DFT results

r2SCAN+rVV10 gives a single Ne atom on free-standing single-layer 1H-WSe₂ with a monovacancy in the upper Se plane (trapped in its well within the hole) (remark: new bonds form within the sheet) an aperture widening (mean in-plane retreat of the nearest Se atoms from the guest) of 0.15 angstrom, a max. atomic displacement (sheet) of 1.71 angstrom and a total magnetization of 0.00 μ_B.